{"formula": "MgCdZn₂O₄ (magnesium cadmium zinc oxide)", "sg": "Amm2", "case": "[001]–[010] shear strain: +0.75%", "xc": "DFT-PBEsol", "mean distance to the nearest neighbour [Å]": 1.989, "shortest distance from Mg to its first shell of neighbours [Å]": 1.978, "longest distance from Mg to its first shell of neighbours [Å]": 2.021}
{"formula": "Ge₄PbSi₄Sn₃", "sg": "Cm", "case": "uniaxial strain ε = -0.5% along [010]", "xc": "rev-vdW-DF2", "calculated band gap [eV]": 0.0}
{"formula": "TiWO₅ (titanium tungsten oxide)", "sg": "I4mm", "case": "at the lattice parameters of HfWO₅", "xc": "HSE03", "calculated band gap [eV]": 1.5}
{"formula": "Al₈AsP₇", "sg": "Pmm2", "case": "uniaxial strain ε = +2% along [010]", "xc": "DFT-PBE", "volume [Å³/atom]": 21}
{"formula": "HfNF", "sg": "F-43m", "xc": "DFT (LDA)", "static permittivity": 27}
{"formula": "InScN₂ (indium scandium nitride)", "sg": "P3m1", "xc": "DFT (LDA)", "volume [Å³/atom]": 14}
{"formula": "C₂GeSi", "sg": "R3m", "xc": "PBE0", "calculated band gap [eV]": 3.0}
{"formula": "K2GaBO4", "sg": "F-43m", "case": "at 5 GPa", "xc": "DFT-r2SCAN", "remark": "without LO-TO splitting", "top optical phonon [cm-1]": 1097}